Simulation summary

Mo3WVTa (P21/m)
functional: DFT-r2SCAN
mean Bader basin volume (Ta): 16.1 Å³
mean Bader basin volume (V): 11.3 Å³
mean Bader basin volume (W): 17.0 Å³
mean Bader basin volume (Mo): 16.5 Å³